{"formula": "amorphous indium gallium zinc oxide with an atomic ratio of In:Ga:Zn = 1:4:1", "case": "O atom (bonded to 3 Ga; 2.77 Å from the defect) at an O vacancy holding one H (charge -1; as H on metal; the missing O was bonded to 3 Ga; nearest metals Ga at 1.6 Å, Ga at 1.7 Å, Ga at 2.1 Å, Ga at 3.4 Å and Ga at 3.5 Å)", "xc": "r2SCAN", "remark": "such values missed their lab check; a learned potential made the glass; metals trap two of the electrons, and in HSE06 such forms are almost never as stable as charge +1", "oxygen-17 quadrupolar coupling C_Q [MHz]": 5.21, "electric-field-gradient (EFG) asymmetry η": 0.24}